DFT results

* BaCaScNbO6 in F-43m: DFT (r2SCAN) (remark: doubtful) hole effective mass mh* harmonically averaged over directions 1.329 m_e
* PdHgF6 in R-3: PBEsol+U (remark: doubtful) hole effective mass mh* harmonically averaged over directions 3.058 m_e
* ordered Cd0.25Hg0.25Zn0.5Se in I-4: DFT (r2SCAN) hole effective mass mh* harmonically averaged over directions 0.229 m_e, maximum zone-centre phonon frequency ω_max of the modelled cell 214.5 cm⁻¹, ΔH_mix relative to CdZnSe2 (I-42d) and HgZnSe2 (I-42d) 0.310 meV/atom
* YSbV2O8 in I-4m2: DFT (r2SCAN) hole effective mass mh* harmonically averaged over directions 1.650 m_e
* Cu2CdCl4 in P-42m: r2SCAN+D3(BJ) hole effective mass mh* harmonically averaged over directions 1.902 m_e
* CaReBr5Cl in P1: rVV10 (remark: not the ground state; doubtful) hole effective mass mh* harmonically averaged over directions 2.083 m_e
* NaLi2P in Fm-3m: vdW-DF-cx hole effective mass mh* harmonically averaged over directions 0.368 m_e, arithmetic mean of the Voigt and Reuss shear moduli 28.50 GPa, VRH Young's modulus 68.25 GPa, C11 69.80 GPa, C12 21.48 GPa
* Cd4Zn2Se2Te3S in P1: DFT (r2SCAN) hole effective mass mh* harmonically averaged over directions 0.289 m_e, maximum zone-centre phonon frequency ω_max of the modelled cell 278.5 cm⁻¹, ΔH_mix relative to Cd2ZnSeTe2 (Cmc21) and Cd2ZnSeS2 (Cmc21) 10.36 meV/atom
* Cs2RbI3 in P-3m1: DFT (PBEsol) hole effective mass mh* harmonically averaged over directions 1.109 m_e, arithmetic mean of the Voigt and Reuss shear moduli 4.69 GPa, VRH Young's modulus 12.22 GPa, C11 16.34 GPa, C12 5.74 GPa
* KGeO6I in P312: OFR2 (remark: doubtful) hole effective mass mh* harmonically averaged over directions 5.289 m_e
* RbAg3Se2 in P-3m1: DFT (r2SCAN) hole effective mass mh* harmonically averaged over directions 0.575 m_e
* ordered Mg0.25Cd0.25Hg0.5Te in I-42m: DFT (PBEsol) (remark: doubtful: the gap is so narrow that the bands may be inverted) hole effective mass mh* harmonically averaged over directions 0.080 m_e
* BaCdB2O5 in C2: DFT (PBEsol) hole effective mass mh* harmonically averaged over directions 2.529 m_e, arithmetic mean of the Voigt and Reuss shear moduli 15.34 GPa, VRH Young's modulus 41.62 GPa, ν_VRH 0.357, aggregate compressional wave velocity VP 3.813 km/s
* Cd3PbSTe3 in P3m1: r2SCAN+SOC hole effective mass mh* harmonically averaged over directions 0.330 m_e
* Ag2ZnSiS2TeSe in P1: mBJ hole effective mass mh* harmonically averaged over directions 1.058 m_e
* PbCaS2 in R-3m: PBEsol+D3 hole effective mass mh* harmonically averaged over directions 0.299 m_e
* CsRbLi2HfSe4 in P2: DFT-LDA hole effective mass mh* harmonically averaged over directions 1.048 m_e
* Mg3CdZn4S8 in P3m1: DFT (PBEsol) hole effective mass mh* harmonically averaged over directions 0.597 m_e, arithmetic mean of the Voigt and Reuss shear moduli 23.81 GPa, VRH Young's modulus 63.83 GPa, C11 100.6 GPa, C12 52.68 GPa
* ordered K0.25Na0.25Li0.5BeP in C2/m: DFT (r2SCAN) (remark: doubtful) hole effective mass mh* harmonically averaged over directions 0.434 m_e
* ordered K0.5Na0.5ZnSb in P-3m1: DFT (r2SCAN) hole effective mass mh* harmonically averaged over directions 0.141 m_e
* MgAl2TiO6 in R-3: hybrid DFT (HSE06) (remark: doubtful) hole effective mass mh* harmonically averaged over directions 1.102 m_e
* ordered Mg0.25Hg0.75S in I-42m: DFT (r2SCAN) hole effective mass mh* harmonically averaged over directions 0.266 m_e
* Al4PAsSb2 in Pmm2: mTASK hole effective mass mh* harmonically averaged over directions 0.299 m_e
* Fr2CsRbPt2H4 in Amm2: BEEF-vdW (remark: doubtful) hole effective mass mh* harmonically averaged over directions 1.268 m_e
* K2HgSe in Fm-3m: mTASK hole effective mass mh* harmonically averaged over directions 0.856 m_e
* Ba3SeO6 in R-3: DFT-LDA (remark: doubtful) hole effective mass mh* harmonically averaged over directions 2.627 m_e
* Na5Li3O4 in P-43m: DFT-LDA (remark: doubtful) hole effective mass mh* harmonically averaged over directions 1.553 m_e
* AgZnSO4F in C2/c: optB88-vdW (remark: doubtful) hole effective mass mh* harmonically averaged over directions 6.115 m_e
* YTeF in P63mc: DFT (PBEsol) hole effective mass mh* harmonically averaged over directions 0.593 m_e, arithmetic mean of the Voigt and Reuss shear moduli 20.91 GPa, VRH Young's modulus 56.40 GPa, C11 97.08 GPa, C12 45.88 GPa
* ordered Au2ZrSe1.5S1.5 in Cm: DFT (r2SCAN) (remark: doubtful) hole effective mass mh* harmonically averaged over directions 0.791 m_e
* AlIn3SnO8 in Cm: DFT (r2SCAN) (remark: doubtful) hole effective mass mh* harmonically averaged over directions 2.161 m_e
* Li2CaSiS4 in I-42m: DFT (r2SCAN) hole effective mass mh* harmonically averaged over directions 0.723 m_e